CH3CH(CH3)O* → CH3C(CH3)O* + H* on Pt(111) / rev-vdW-DF2 / C-H distance in the transition state (breaking bond) 1.41 Å / magnitude of the transition state's imaginary frequency (rigid slab) 541 cm-1 / net Bader charge on the adsorbate in the transition state -0.11 e / zero-point correction to the forward barrier -0.19 eV
reaction Ru(EtCp)(dmpd)* → Ru(cyclo[C(CH2CH3)CCHCHCH])(dmpd)* + H* on Ru(10-15) precovered with 1.2 dmpd per nm², 1.69 nm² cell, dmpd: 2,4-dimethylpentadienyl / rev-vdW-DF2 / C-H distance in the transition state (breaking bond) 1.52 Å / magnitude of the transition state's imaginary frequency (rigid slab) 691 cm-1 / net Bader charge on the adsorbate in the transition state -0.71 e / zero-point correction to the forward barrier -0.16 eV
the reaction CH3CH2C* → CH3CHC* + H* on Al/Cu-terminated θ-CuAl2(101) / rev-vdW-DF2 / C-H distance in the transition state (breaking bond) 1.52 Å / magnitude of the transition state's imaginary frequency (rigid slab) 1032 cm-1 / net Bader charge on the adsorbate in the transition state -1.74 e / zero-point correction to the forward barrier -0.16 eV
the reaction CHC(O)CC(O)O* → CC(O)CC(O)O* + H* on Ir(100) / rev-vdW-DF2 / C-H distance in the transition state (breaking bond) 1.49 Å / magnitude of the transition state's imaginary frequency (rigid slab) 839 cm-1 / net Bader charge on the adsorbate in the transition state -1.04 e / zero-point correction to the forward barrier -0.15 eV
conversion of the ring species cyclo[CCH2CHCHCCHCHCH]* to cyclo[CCHCHCHCCHCHCH]* with release of H* onto Rh(100) / rev-vdW-DF2 / C-H distance in the transition state (breaking bond) 1.55 Å / magnitude of the transition state's imaginary frequency (rigid slab) 774 cm-1 / net Bader charge on the adsorbate in the transition state -0.49 e / zero-point correction to the forward barrier -0.16 eV
reaction Mo((CH3)3CN)2(N(CH3)2)2* → Mo((CH3)3CN)2(CH3NCH2)(N(CH3)2)* + H* on Si-terminated tetragonal MoSi2(112) precovered with 3.6 I per nm², simulation cell of 1.65 nm² in the surface plane / rev-vdW-DF2 / C-H distance in the transition state (breaking bond) 1.57 Å / magnitude of the transition state's imaginary frequency (rigid slab) 844 cm-1 / net Bader charge on the adsorbate in the transition state -0.74 e / zero-point correction to the forward barrier -0.20 eV
reaction Co(Me-amd)2* → Co(CH3NC(CH2)NCH3)(Me-amd)* + H* on Si-terminated CoSi2(111) precovered with 16.1 Si per nm², 1.49 nm² cell, Me-amd: N,N'-dimethylacetamidinate / rev-vdW-DF2 / C-H distance in the transition state (breaking bond) 1.79 Å / magnitude of the transition state's imaginary frequency (rigid slab) 729 cm-1 / net Bader charge on the adsorbate in the transition state -1.97 e / zero-point correction to the forward barrier -0.18 eV